* cubic NiSi₂ (space group Fm-3m), +1.2% uniaxial strain along [001]: PBE average DOS within approximately ±0.2 eV of the Fermi level 0.303 states/eV per atom, mean Fermi velocity ⟨v_F⟩ 6.888 10⁵ m/s, strain energy 0.408 meV atom⁻¹, axial stress under uniaxial loading (tensile positive) 0.879 GPa
* Ta2HfW2C5 (space group C2/m): revTPSS average DOS within approximately ±0.2 eV of the Fermi level 0.323 states/eV per atom
* orthorhombic AgIn₃ (space group Cmmm): TPSS average DOS within approximately ±0.2 eV of the Fermi level 0.398 states/eV per atom, mean Fermi velocity ⟨v_F⟩ 11.35 10⁵ m/s
* monoclinic MoS₄Zr (space group P2/m), at 2 GPa: GFN1-xTB (tight binding) (remark: doubtful: it relaxed to a cell whose proportions differ from the given one's by over 8%) average DOS within approximately ±0.2 eV of the Fermi level 1.057 states/eV per atom
* GeCdS2 (space group P4/mmm): LDA average DOS within approximately ±0.2 eV of the Fermi level 0.088 states/eV per atom
* cubic LiMgPdSn (space group F-43m): PBEsol average DOS within approximately ±0.2 eV of the Fermi level 0.266 states/eV per atom, mean Fermi velocity ⟨v_F⟩ 9.763 10⁵ m/s, arithmetic mean of the Voigt and Reuss shear moduli 41.63 GPa, VRH Young's modulus 107.1 GPa, C11 108.8 GPa, C12 70.73 GPa
* rhombohedral Nb₃Ru₂V₃ (space group R3m): r2SCAN+rVV10 average DOS within approximately ±0.2 eV of the Fermi level 0.631 states/eV per atom
* orthorhombic NbSbSe₄ (space group Cmmm), on the lattice of SbNbS4: r²SCAN average DOS within approximately ±0.2 eV of the Fermi level 0.420 states/eV per atom